Simulation summary

Calculations on an O atom (bonded to 2 Ga and 1 Zn at 1.88 to 1.98 Å) in amorphous InGaZnO$_4$ with a low mass density of 5.24 g cm⁻³ (no defects, quench #2) with r²SCAN (remark: such values missed their lab check; a learned potential made the glass) yield a quadrupole coupling C_Q of ¹⁷O of 5.29 MHz and a field-gradient asymmetry η of 0.40.